When Cu3Si (space group I4/mmm) is calculated with PET-MAD-S 1.6 (machine-learned potential), the mean atomic volume is 11.6 Å3/atom.
We ran PBEsol on the (110) facet of orthorhombic ZrGeTe$_{4}$ (space group Cmc2$_{1}$, no. 36) (7.7-Å-thick slab) and found that its average nearest-neighbor distance is 2.711 Å, its vertical distance between the film's topmost and bottommost nuclei is 7.401 Å and its minimum nearest-neighbour distance is 2.573 Å.